First-principles data

formula & space group & system & theory & remark & result \\
\hline
hydroxylated wurtzite ZnO(10-10) (OH_t 3.0 nm⁻², OH_br 3.0 nm⁻², H$_{2}$O 3.0 nm⁻²) & - & surface O atom (bonded to H and Zn, and to Hf of the adsorbate; accepting an H bond from O; 0.1 Å above the adsorbate-free surface's top heavy atom) beside the adsorbed product of the step O-H* + Hf(NEtMe)4 → O-Hf(NEtMe)3* + HNEtMe, areal coverage of 0.75 per square nanometer & r²SCAN ΔSCF on r²SCAN+rVV10 geometries & its lab check passed, but had no case like this; the product may have lower forms & BE(O 1s) relative to E$_{vac}$ of the surface prior to adsorption (single-line experimental calibration) 536.47 eV; O 1s chemical shift referenced to the substrate's own O 1s line 1.51 eV; initial-state O 1s chemical shift referenced to the substrate signal 0.47 eV; ΔBE_final(O 1s) vs. substrate peak 1.04 eV \\
SiH$_{2}$I$_{2}$(ads) → SiHI$_{2}$(ads) + H(ads) on Si-terminated PtSi(011), axes b < a < c, at an I precoverage of 6.3 nm⁻² & - & cell cross-section 1.58 nm^2 & r²SCAN+rVV10//rev-vdW-DF2 & the same calculation in rev-vdW-DF2 missed its lab check on clean surfaces' barriers; the surface itself rearranges & activation barrier relative to the adsorbed reactant 1.98 eV; reverse activation barrier from the separately adsorbed products 1.24 eV \\
earliest intermediate in the solution-phase (aqueous) Si-Si bond cleavage of Si(SiH$_{3}$)F$_{2}$-SiH$_{3}$ (silicon cluster model) by HF$_{2}$⁻ & - & 6 further explicit waters, etchant at 1 mol/L, associative path; at this point: adduct & B3LYP-D4/C-PCM & - & Si–Si distance to the leaving group 2.353 Å \\
fluorinated alpha-Al$_{2}$O$_{3}$(0001), 10.2 F/nm² & - & reaction Al* + 3 F* + 3 NH3(g) → Al vacancy + Al(NH2)3(g) + 3 HF(g) at a top Al atom (originally bonded to 3 F and 3 O), for a reconstructed variant of the surface, lateral cell area 1.37 nm² & rev-vdW-DF2//r²SCAN+rVV10 & r2SCAN+rVV10 missed its lab check on which materials etch; the surface has many rebuilt forms, and lower ones may exist & energy of the overall reaction per atom removed 7.03 eV \\
amorphous MgAl2O4 & - & one Kr atom, at one cell's lowest site, centred 2.12 Å from the nearest atom of the undisturbed glass, closest contact Kr to O 2.61 Å & r²SCAN on r²SCAN+rVV10 geometries & not checked against measurements; a learned potential made the glass; bonds of the glass change & energy of solution from the gas phase (negative if energetically favourable) 2.44 eV \\
gaseous Hf(NH2)2F2 & - & - & ωB97X-D3(BJ) & - & permanent dipole moment 2.69 D \\
gas-phase reaction CH2CCHNH2 → CH2CCNH + H2 & - & - & rev-vdW-DF2//PBE0-D3(BJ) & not checked against measurements & enthalpy of reaction at 298 K 114.2 kJ mol⁻¹ \\
(0001) LaF$_{3}$ & - & ligand transfer F* + SiFCl3 → Cl* + SiF2Cl2, which hands Cl to a top La atom (originally bonded to 9 F), 1.33 nm^2 surface supercell & rev-vdW-DF2//r²SCAN+rVV10 & not checked against measurements; other bonds change too & adsorption energy before reaction (negative if bound) -0.53 eV; reaction energy at infinite separation of both reactants and products -0.60 eV; ΔE from separated reactants to adsorbed products, prior to desorption -0.92 eV; desorption energy (E$_{des}$) of the gas-phase product 0.32 eV \\
rock-salt MgO & - & pair made of a scandium-for-magnesium substitution and a scandium-for-magnesium substitution, lowest-energy structure taken separately for each charge & DD-r²SCAN & the pair may not be bound; not checked against measurements & minimum principal component of the elastic dipole tensor, charge state +2, Fermi level at the valence band maximum (positive for expansion) 12.0 eV; elastic dipole tensor, middle principal component, q = +2, E$_{F}$ at VBM, positive if the defect expands the lattice 12.1 eV; largest elastic dipole eigenvalue at charge +2, Fermi energy at the valence-band maximum (positive if the lattice expands) 12.6 eV \\
amorphous SiO$_{2}$ surface with 4.1 OH groups per nm² & - & band of the Si-O stretch of OH bonded to Si (2 modes per cell) at the reacting site after the step O-H* + Si(nPr)(OMe)3 → O-Si(nPr)(OMe)2* + MeOH, supercell cross-section 1.5 nm² & r²SCAN+rVV10 & one small patch, and a learned potential made the glass; the product may have lower forms & mean bond distance of the stretching bonds 1.613 Å; Cartesian force constant of the bonded pair projected onto the bond axis 28.1 eV/Å² \\
zincblende ZnS(110) surface with one H$_{2}$S adsorbed per surface Zn atom and 1/3 of the molecules dissociated to SH + H & - & band of the S-H stretch of hydrogen-bonded SH2 bonded to Zn (the lower in wavenumber of 2 such; one mode per cell) at the reacting site after the step S-H* + MoO2Cl2 → S-MoO2Cl* + HCl, supercell cross-section 1.2 nm² & r²SCAN+rVV10 & the product may have lower forms & ω$_{harm}$ 2264 cm-1; harmonic wavenumber ν̃ of the deuterated analogue (D instead of H) 1629 cm-1 \\
wurtzite AlN & P63mc & Zn on Al's site next to Zr on Al's site, charge +1, spin 1/2, about Cs symmetry, nucleus: N with 4 Al at 1.89 Å, 2.92 Å from the atom with the most spin, mean of 2 alike & PBEsol on HSE06 geometries & - & ¹⁴N Fermi contact hyperfine constant 1.69 MHz; axial part b of the ¹⁴N hyperfine interaction (A∥ = a$_{iso}$ + 2b) 2.60 MHz; ¹⁴N quadrupole coupling constant e²qQ/h 0.31 MHz; integrated spin magnetization in the atom's Voronoi volume 0.049 electrons \\
GeTe & R3m & polar rhombohedral structure, in compression along [10-10], other stresses relaxed & r2SCAN & - & lateral strain ε$_{lat}$ normal to the plane containing the load axis and [-12-10] at 0.8% longitudinal compressive strain 0.2 %; lateral strain ε$_{lat}$ normal to the plane containing the load axis and [-12-10] at 2% longitudinal compressive strain 0.8 %; lateral strain ε$_{lat}$ normal to the plane containing the load axis and [-12-10] at 4% longitudinal compressive strain 2.1 %; lateral strain ε$_{lat}$ normal to the plane containing the load axis and [-12-10] at 6% longitudinal compressive strain 3.7 %; lateral strain ε$_{lat}$ normal to the plane containing the load axis and [-12-10] at 8% longitudinal compressive strain 6.3 % \\
uncharged 180° domain wall in an SnS-type monolayer of Sn2SSe (Sn and S above, Sn and Se below) & - & initialized with the wall between two rows, supercell of 10 cells with two walls & LDA & not checked against measurements; the wall may be at a saddle, and functionals differ widely & domain wall energy (negative if stripe domains are favored) 9.16 meV/Å; domain-wall width estimated from the steepest between-row gradient 10.8 Å; ratio of the peak polar displacement between domain walls to that of the monodomain layer 0.92 \\
lone Co adatom on 1.5% biaxially compressed Pt(111) & - & - & RPBE & not checked against measurements & surface migration energy by the hopping mechanism, easiest direction 0.170 eV \\
hydroxyl-covered monoclinic ZrO$_{2}$(-111) with a bridging OH density of 4.5 × 10¹⁴ cm⁻² & - & Cl atom (bonded to Si, and to Zr of the surface; one of 2 alike) of intact adsorbed SiCl4, areal coverage of 0.75 per square nanometer & HSE06 ΔSCF on r²SCAN+rVV10 geometries & not checked against measurements; partly dissociated, with a bond stretched by over 18%; a bond of the surface opens & ΔBE(Cl 2p3/2) vs. Cl bonded to Si in SiCl$_{4}$(g) -3.44 eV \\
SiF$_{3}$–NHSi(CH$_{3}$)$_{3}$ + H$_{3}$O⁺(aq) (Si–N acid hydrolysis, SiCN cluster model) & - & microsolvated by 3 extra waters, 1 mol/L etchant, associative route & ωB97M-V/C-PCM//B3LYP-D4 & this method missed its lab check; probably too high, as the hydronium must stay beside the bond; ωB97M-V's Si-N barriers are far below those from measured etch rates & activation free energy at 25 °C (largest rise from the reactants or any earlier minimum, on or off the pathway) 65.7 kJ mol⁻¹; log10 k (Eyring, per bond, k in s⁻¹, 25 °C, 1 M etchant) 1.3 \\
amorphous Ga-Zn oxide (Ga:Zn = 2:1) & - & O atom (bonded to 2 Ga and 1 Zn; 2.80 Å from the defect) at an O vacancy (charge +2; the missing O was bonded to 3 Ga and 1 Zn; nearest metals Ga at 2.4 Å, Ga at 2.4 Å, Ga at 2.5 Å, Zn at 2.7 Å and Zn at 3.0 Å) & r2SCAN & not checked against measurements; a learned potential made the glass; includes a lasting rearrangement of the glass; without the cell's charged background, about 0.2 eV higher per unit of positive charge; with the core hole its sign may differ & O 1s XPS binding energy shift (initial-state approximation) referenced to the mean of all O sites in the defect-free film 0.68 eV; ΔE$_{B}$(O 1s, initial state) with respect to the same site in the defect-free cell 0.72 eV \\
cubic Y$_{2}$O$_{3}$ & #206 & pair made of a hafnium-for-yttrium substitution and a hafnium-for-yttrium substitution, charge -1, spin 1/2, on the Y site with 6 O at a mean 2.28 Å and the Y site with 6 O at a mean 2.28 Å, about C1 symmetry, nucleus: Hf with 5 O at 2.07 to 2.26 Å, part of the defect, 3.88 Å from the atom with the most spin & DD-PBE0 on HSE06 geometries & - & integrated spin magnetization in the atom's Voronoi volume 0.003 electrons \\
zinc-blende ZnSe & F-43m & vacancy of Se, in its lowest form at each charge & HSE06 & not checked against measurements & ΔE$_{f}$ (q = +2, E$_{F}$ = E$_{VBM}$) at a hydrostatic volume change ΔV/V$_{0}$ = -1.5% 142 meV; ΔE$_{f}$ (q = +2, E$_{F}$ = E$_{VBM}$) at a hydrostatic volume change ΔV/V$_{0}$ = +1.5% -145 meV; E$_{f}$(ε) − E$_{f}$(0) for charge state q = +2 with E$_{F}$ at the VBM, biaxial strain ε = -2% in the (001) plane, most favorable orientation 256 meV; E$_{f}$(ε) − E$_{f}$(0) for charge state q = +2 with E$_{F}$ at the VBM, biaxial strain ε = +2% in the (001) plane, most favorable orientation 11 meV; change in defect formation energy at -1% strain under uniaxial stress along [110] for charge state +2, most favorable orientation, Fermi level at the VBM 127 meV; change in defect formation energy at +1% strain under uniaxial stress along [110] for charge state +2, most favorable orientation, Fermi level at the VBM 7 meV \\
hexagonal La2O3 & P-3m1 & Al on La's site next to a vacancy of O, charge 0, at a 4-fold site of O, C1 but nearly Cs symmetry, local vibrational mode: the highest of 2, mainly a stretch of O-Al & r2SCAN & may lie within the host's longitudinal optical band & highest single-atom kinetic energy fraction of the mode among 3 O neighbors at 1.85 Å from the defect Al atom 0.41; proportion of the vibrational mode's kinetic energy carried by an O neighbour 1.85 Å away from the Al of the defect (2nd greatest share of 3 such neighbours) 0.26; fraction of the mode's kinetic energy localized on the defect's Al atom 0.12; mode kinetic energy fraction on O at 1.85 Å from the defect Al atom (3rd highest value among 3 such neighbors) 0.07 \\
Σ19 (116)[1-10] symmetric tilt grain boundary in fcc Rh & - & - & PBEsol + Landauer transport & the same calculation in r2SCAN missed its lab check & AR 0.415 fΩ m² \\
Si3N4 on the polar faces of Al0.25Ga0.75N & - & Ga atom (bonded to 4 N at 1.84 to 1.97 Å; 1.8 Å from the defect's centre; 1.5 Å into the Al0.25Ga0.75N from the interface at the N face (000-1) of Al0.25Ga0.75N) at an N dangling bond (backed by three Ga) (charge -1; 1.0 Å into the Al0.25Ga0.75N from the interface at the N face (000-1) of Al0.25Ga0.75N) in a stack & PBEsol ΔSCF on HSE06 geometries & atoms' shifts narrowly missed their lab check; one small model of the interface & defect-induced shift in the Ga 2p binding energy of the same atom -0.89 eV; initial-state contribution to the Ga 2p core-level shift relative to the same atom without the defect -0.86 eV; core-hole screening contribution to the Ga 2p shift with respect to the same atom in the absence of the defect -0.03 eV \\
amorphous indium gallium oxide with an atomic In:Ga ratio of 1:2 & - & O atom (bonded to 1 In and 2 Ga; 1.83 Å from the defect) at an O vacancy holding two H (charge +2; as one H on metal and a hydroxyl; the missing O was bonded to 3 Ga; nearest metals Ga at 2.0 Å, Ga at 2.1 Å, Ga at 2.3 Å, Ga at 2.8 Å and Ga at 3.1 Å) & r2SCAN & not checked against measurements; a learned potential made the glass; without the cell's charged background, about 0.2 eV higher per unit of positive charge; with the core hole its sign may differ & O 1s XPS binding energy shift (initial-state approximation) referenced to the mean of all O sites in the defect-free film 0.16 eV; ΔE$_{B}$(O 1s, initial state) with respect to the same site in the defect-free cell 0.46 eV \\